Computed values

rev-vdW-DF2 predicts that the band of the bend of SiH bonded to three N (mixed with the antisymmetric Si-N stretch of NH bonded to two Si; the higher in wavenumber of 2 such; 3 modes per cell) on β-Si3N4(0001) with 6.0 Si-H and 6.0 NH per nm² (in-plane cell area of 1.5 nm²) (remark: such values missed their lab check in r2SCAN+rVV10; less sure, as it couples to atoms that were held) has a harmonic freq. (intensity-weighted avg.) of 904 cm⁻¹.